Simulation summary

SnSi9 (tin silicide) (Imm2, No. 44)
functional: PET-OMat-S (machine-learned potential)
bulk modulus: 79 GPa

HfGeO4 (I-4m2), on the lattice of HfTiO4
functional: PET-OMat-S (machine-learned potential)
bulk modulus: 151 GPa
observed: unstrained HfGeO4 (I41/a): bulk modulus = 242 GPa

Pb2SSe (R-3m, No. 166)
functional: LDA
bulk modulus: 62 GPa

ZnB2ZrO6 (R-3)
functional: MACE-MPA-0 (machine-learned potential)
bulk modulus: 136 GPa